Simulation summary

| formula | system | method | remark | formation energy at the electrode's Fermi level (against Si and fcc Al) [eV] |
|---|---|---|---|---|
| Si_Al in an amorphous-Al2O3 stack between Mo(110) electrodes carrying 6.2×10¹⁴ additional O per cm² | within the amorphous Al2O3 layer, d = 9.3 Å from the electrode's outermost plane, interface 2, 4 O neighbours, 8.9×10¹³ cm^-2 | HSE06 | one site in one model; a lone defect's would differ; a hybrid's energy for a metal is a doubtful reference; not checked against measurements | 1.68 |